| compound | space group | system | method | M_tot(with vacancy) − M_tot(pristine) [μ_B] |
|---|---|---|---|---|
| kyanite (Al2SiO5) | P-1, #2 | neutral V(Si) center | DFT-r2SCAN | 0.00 |
| Ba2GdNbO6 | I4/m | neutral O vacancy | DFT-r2SCAN | 2 |
| KCuSe | P6_3/mmc, #194 | neutral V(Se) center | DFT-r2SCAN | 0.00 |
| BaSrFe2O6 | P4/mmm | neutral O vacancy | DFT-r2SCAN | 1.62 |
| Ba2MnTeO6 | Fm-3m, #225 | neutral V(O) center | r²SCAN+U | 0.00 |
| KLiCdO2 | C2/m | neutral Cd vacancy | DFT-r2SCAN | 1.99 |